* WTiMoS6 (P3m1), As substituting for S (site 5 of 6), 16.7% As: DFT-LDA electronic density of states near the Fermi level (within about 0.4 eV) 0.500 states/eV per atom
* monoclinic ZnHgB<sub>4</sub>C<sub>2</sub>Si<sub>2</sub> (Pm): DFT-LDA electronic density of states near the Fermi level (within about 0.4 eV) 0.122 states/eV per atom
* hexagonal HfZrN<sub>2</sub> (P-6m2): DFT-LDA electronic density of states near the Fermi level (within about 0.4 eV) 0.243 states/eV per atom
* trigonal Y<sub>2</sub>CH<sub>2</sub> (P-3m1), Si-on-C substitution (Si<sub>C</sub>), 1/6 substitution: r2SCAN meta-GGA electronic density of states near the Fermi level (within about 0.4 eV) 0.184 states/eV per atom
* Si-II, Ga substitutional (Ga<sub>Si</sub>), 1/32 substitution: SCC-DFTB (tight binding) electronic density of states near the Fermi level (within about 0.4 eV) 0.399 states/eV per atom
* rhombohedral HfNbCN (R3m), neutral O interstitial (O<sub>i</sub>), 28-atom simulation cell: GGA-PBEsol electronic density of states near the Fermi level (within about 0.4 eV) 0.296 states/eV per atom
* trigonal Sn<sub>2</sub>SiGe<sub>3</sub> (P3m1): DFT-LDA electronic density of states near the Fermi level (within about 0.4 eV) 0.078 states/eV per atom
* Mg2Sc (P63/mmc), Al substituting for Mg, 6.25% Al: DFT-LDA electronic density of states near the Fermi level (within about 0.4 eV) 0.979 states/eV per atom
* tetragonal RuPt (P4/mmm), Pd-on-Pt substitution (Pd<sub>Pt</sub>), doped with 25% palladium and biaxially strained by -1.6% in the (001) plane: r2SCAN meta-GGA electronic density of states near the Fermi level (within about 0.4 eV) 1.317 states/eV per atom
* Sn2Si3CGe4 (Imm2), V substituting for Si (site 3 of 3), 1 in 9: DFT-LDA electronic density of states near the Fermi level (within about 0.4 eV) 0.246 states/eV per atom, spin polarization P close to the Fermi level 24.98 %, net spin magnetisation per cell 1.837 μ_B, maximum site-projected spin moment 1.774 μ_B
* B20 PtAl (P213), Ga substituting for Al, 25% Ga: rev-vdW-DF2 (remark: doubtful) electronic density of states near the Fermi level (within about 0.4 eV) 0.188 states/eV per atom
* monoclinic Al<sub>3</sub>V<sub>3</sub>C<sub>4</sub>O<sub>4</sub> (Pm), F-on-O substitution (F<sub>O</sub>) (next to 3 V), doped with 12.5% fluorine: GGA-PBE electronic density of states near the Fermi level (within about 0.4 eV) 0.321 states/eV per atom, spin polarization P close to the Fermi level 61.36 %, net spin magnetisation per cell 5.233 μ_B, maximum site-projected spin moment 1.121 μ_B
* monoclinic ZrTiSe<sub>4</sub> (P2/m), neutral interstitial Se (Se<sub>i</sub>), 24-atom simulation cell: DFT-LDA electronic density of states near the Fermi level (within about 0.4 eV) 0.391 states/eV per atom
* monoclinic IrPtNi<sub>2</sub>Si<sub>4</sub> (Pm), Ag-on-Ni substitution (Ag<sub>Ni</sub>) (site 2 of 2), 1/8 substitution: DFT-LDA electronic density of states near the Fermi level (within about 0.4 eV) 0.279 states/eV per atom
* tetragonal IrO<sub>2</sub> (P4<sub>2</sub>/mnm), F-on-O substitution (F<sub>O</sub>), 1/16 substitution: GGA-PBE electronic density of states near the Fermi level (within about 0.4 eV) 0.459 states/eV per atom
* Si4Ge2CSn (P3m1): DFT-LDA electronic density of states near the Fermi level (within about 0.4 eV) 0.172 states/eV per atom
* Ni4GeSi3 (R3): AM05 electronic density of states near the Fermi level (within about 0.4 eV) 0.385 states/eV per atom
* Sn2Pb3Ge5 (C2): GGA-PBEsol electronic density of states near the Fermi level (within about 0.4 eV) 0.138 states/eV per atom
* trigonal HfZrSe<sub>2</sub>Te<sub>2</sub> (P-3m1), neutral Se monovacancy (V<sub>Se</sub>), 24-atom simulation cell: optB88-vdW electronic density of states near the Fermi level (within about 0.4 eV) 0.484 states/eV per atom
* GeSiCSn (P3m1): DFT-LDA electronic density of states near the Fermi level (within about 0.4 eV) 0.073 states/eV per atom
* fluorite-type CoSi<sub>2</sub> (Fm-3m), neutral B interstitial (B<sub>i</sub>), 48-atom simulation cell: GGA-PBEsol electronic density of states near the Fermi level (within about 0.4 eV) 0.278 states/eV per atom
* Zr3CN2 (Immm): GGA-PBEsol electronic density of states near the Fermi level (within about 0.4 eV) 0.284 states/eV per atom
* hexagonal Mg<sub>5</sub>Hg<sub>3</sub> (P6<sub>3</sub>/mcm), neutral Mg monovacancy (V<sub>Mg</sub>) (5-fold site), 32-atom simulation cell: GGA-PBE electronic density of states near the Fermi level (within about 0.4 eV) 0.358 states/eV per atom
* TiMoS2Se2 (P3m1), As substituting for S (next to 3 Mo), 25% As: DFT-LDA electronic density of states near the Fermi level (within about 0.4 eV) 0.488 states/eV per atom
* trigonal SnSi<sub>2</sub>Ge<sub>3</sub> (P3m1), P-on-Ge substitution (P<sub>Ge</sub>) (next to 3 Si and 1 Sn), doped with 8.33% phosphorus: GGA-PBE (remark: doubtful: the average over energy may be far from the value at the Fermi level itself, and can even change the other way) electronic density of states near the Fermi level (within about 0.4 eV) 0.173 states/eV per atom
* Ca2SnGe2 (P4/mbm), Sb substituting for Ge, 12.5% Sb: rVV10 electronic density of states near the Fermi level (within about 0.4 eV) 0.397 states/eV per atom
* orthorhombic Sr<sub>3</sub>Ca<sub>3</sub>Hg<sub>4</sub> (Amm2): WC electronic density of states near the Fermi level (within about 0.4 eV) 0.837 states/eV per atom
* monoclinic NbTe<sub>2</sub> (C2/m), Ta-on-Nb substitution (Ta<sub>Nb</sub>) (site 1 of 2), 1/9 substitution: optB88-vdW electronic density of states near the Fermi level (within about 0.4 eV) 0.435 states/eV per atom
* NaAu2 (Fd-3m): GGA-PBE electronic density of states near the Fermi level (within about 0.4 eV) 0.255 states/eV per atom
* orthorhombic CoNi<sub>2</sub>Si<sub>6</sub> (Immm): GGA-PBE electronic density of states near the Fermi level (within about 0.4 eV) 0.172 states/eV per atom
* infinite-layer CaCuO<sub>2</sub>, In-on-Cu substitution (In<sub>Cu</sub>), 1/8 substitution: PBE+D3(BJ) electronic density of states near the Fermi level (within about 0.4 eV) 0.152 states/eV per atom
* trigonal Ta<sub>6</sub>CN<sub>2</sub> (P312), neutral N monovacancy (V<sub>N</sub>) (site 1 of 2), 27-atom simulation cell: GGA-PBEsol electronic density of states near the Fermi level (within about 0.4 eV) 0.445 states/eV per atom